Simulation summary

Crystal	Symmetry	System	observed	Functional	Remark	Result
Ba₂TlRbBr₆	R3, no. 146	-	-	DFT (PBEsol)	-	elastic stiffness constant C33 14.82 GPa; elastic stiffness constant C44 4.78 GPa; νH 0.385; polycrystalline longitudinal elastic wave velocity vl 2.248 km s⁻¹; shear sound speed (polycrystalline) 0.972 km s⁻¹; θD from elastic constants 93.85 K
Y₂SiS	P4/mmm, no. 123	fixed Y₂SiSe cell	-	DFT (PBEsol)	-	DOS within ~0.2 eV of EF 0.205 states/eV per atom; Fermi-surface average of vF 5.547 10⁵ m/s
zinc-blende MgSe	F-43m	-1.5% biaxial strain in the (001) plane	unstrained MgSe (zincblende, F-43m): band gap 4.0 eV	vdW-DF	-	calculated lowest direct band-gap energy E_dir 2.713 eV
CSi7	R3	-	-	GFN1-xTB (tight binding)	doubtful: the cells may differ in a second way, such as a distortion that only some of them made, so their differences needn't come from the stated change	DOS within ~0.2 eV of EF 0.243 states/eV per atom